Simulation summary

amorphous CaMgSi2O6, reaction Ca-O + HF → Ca-F + H-O of one molecule with one Ca-O bond, at one 2.36 Å bond picked as typical, with the attacked Ca bonded to 6 O, and the leaving O to 1 Si, 1 Mg and 1 Ca at angles of 104° and 129° to the bond
functional: r2SCAN+rVV10
remark: this method missed its lab check on reaction energies; a learned potential made the glass; other bonds change too; the search is unsure in glasses with a metal; the attacked bond doesn't fully break
ΔG_rxn (25 °C, each gas at 1 bar): 0.28 eV
ΔG_rxn (400 °C, each gas at 1 bar): 0.87 eV
ΔG_rxn (900 °C, each gas at 1 bar): 1.64 eV

GeSe in the amorphous state, reaction Ge-Se + CH3OH → Ge-OCH3 + H-Se of one molecule with one Ge-Se bond, a 2.42 Å bond chosen as representative, in a 93° Ge–Se–Ge bridge, with 3 Se and 1 Ge on the attacked Ge and 2 Ge on the leaving Se
functional: r2SCAN+rVV10
remark: this method missed its lab check on reaction energies; a learned potential made the glass; other bonds change too
ΔG_rxn (25 °C, each gas at 1 bar): 2.20 eV
ΔG_rxn (400 °C, each gas at 1 bar): 2.87 eV
ΔG_rxn (900 °C, each gas at 1 bar): 3.71 eV

As₂Se₃ in the amorphous state, reaction As-As + HCl → As-Cl + H-As of one molecule with one As-As bond, one 2.55 Å As–As bond picked for a low transition state, attacked As bonded to 2 Se and 1 As, leaving As bonded to 1 Se and 2 As at 85° and 101° to the bond
functional: r2SCAN+rVV10
remark: this method missed its lab check on reaction energies; a learned potential made the glass
ΔG_rxn (25 °C, each gas at 1 bar): 0.50 eV
ΔG_rxn (400 °C, each gas at 1 bar): 1.04 eV
ΔG_rxn (900 °C, each gas at 1 bar): 1.74 eV

borophosphosilicate glass (BPSG) with 3 B and 2 P atoms per 14 Si atoms (Si₂₈B₆P₄O₇₅ cell), reaction B-O + CH3OH → B-OCH3 + H-O of one molecule with one B-O bond, local environment of one typical 1.36 Å bond: 3 O around the attacked B, 1 B and 1 Si around the departing O, with a 124° bond angle at the latter
functional: r2SCAN+rVV10
remark: this method missed its lab check on reaction energies; the glass is a bond-switching model
ΔG_rxn (25 °C, each gas at 1 bar): 0.54 eV
ΔG_rxn (400 °C, each gas at 1 bar): 1.23 eV
ΔG_rxn (900 °C, each gas at 1 bar): 2.08 eV